Calculated properties

Crystal; Case; Method; Remark; Complexation free energy at 25 °C (reactant complex minus separated reactants) [kJ mol⁻¹]; G_rel of the Ti–F bond-forming, H-transfer transition state TS1 (25 °C, zero at separated reactants) [kJ mol⁻¹]; ΔG of the first intermediate (bond unbroken, new non-aqua ligand on the metal) vs. separated reactants at 25 °C [kJ mol⁻¹]; Gibbs free energy of the second intermediate (bond intact, new non-water ligand on the metal) relative to the separated reactants at 25 °C [kJ mol⁻¹]
Ti–O bond cleavage in TiF₃-OTi(OH)₃ (a cluster model of TiO₂) by F⁻ in aqueous solution; 3 additional explicit waters, etchant concentration 1 mol/L, via initial coordination of the entering group to the metal; ωB97M-V/SMD//B3LYP-D4; "this method missed its lab check; includes the metal's uptake of water; the metal may hold too few waters; forms with a further bridge, which can be much lower, were left out"; -40.6; -16.5; -74.7; -55.5